Simulation summary

Formula; Space group; Method; Remark; Relative energy vs. P-6m2 ordering [meV per atom]
HfTi3Sn2; P3m1; optB88-vdW; doubtful: it includes the strain energy of another functional's geometry; -37.64
Zr4AlIn; #51; HSE12s; doubtful: it includes the strain energy of another functional's geometry; -0.868
Na2TaVS4; #174; HSE06; -; -6.389
HfNbCS; #186; LDA; doubtful: it includes the strain energy of another functional's geometry; 0.062
AgAuIn4; #40; HISS; doubtful: it includes the strain energy of another functional's geometry; -3.019